r2SCAN run on PbSrNb2O6 in P4/mmm, +1.2% biaxial strain in the (001) plane finished: strain normal to the (001) plane = -0.807 %
PBEsol run on ordered Ni3Ge0.5Si0.5 in P4/mmm, +2% biaxial strain in the (001) plane finished: strain normal to the (001) plane = -2.148 %
PBEsol run on ordered Hf0.5Ti0.5N in P4/mmm, -1.5% biaxial strain in the (001) plane finished: strain normal to the (001) plane = 0.665 %
PBE run on LaFePtGe2 in I-4m2, +3% biaxial strain in the (001) plane finished: strain normal to the (001) plane = -2.840 %
PBE run on ordered Sc0.5In0.25Ga0.25N in I4/mmm, -1.5% biaxial strain in the (001) plane finished: strain normal to the (001) plane = 1.308 %
PBEsol run on Ni2Cu in I4/mmm, -1% biaxial strain in the (001) plane finished: strain normal to the (001) plane = 1.294 %
PBE run on BaPt2S3 in P4_12_12, -0.8% biaxial strain in the (001) plane finished: strain normal to the (001) plane = 0.671 %
PBEsol run on ordered Ba0.5Sr0.5Si2 in I-4m2, -0.75% biaxial strain in the (001) plane finished: strain normal to the (001) plane = 0.270 %